First-principles data

Compound, Space group, Case, Functional, Remark, Electron affinity [eV]
CaCdS2O8, Amm2, "(010) surface, 3.5 Å film", GGA-PBEsol, -, 4.12
Bi3SbSeSTe4, -, ultrathin sheet, GGA-PBEsol, doubtful, 4.45